Computed values

1. monoclinic HfO$_2$ (P2$_1$/c, No. 14), iridium at an interstitial site (Ir$_\text{i}$), M$_{tot}$ = 0 μ_B at q = +1, M$_{tot}$ = 1 μ_B at q = 0: DD-r2SCAN (remark: one charge is never the lowest (negative U)) mass-weighted displacement ΔQ between the charge states (+1/0) 6.40 amu^½ Å, largest displacement of an atom between the charge states (+1/0) 0.44 Å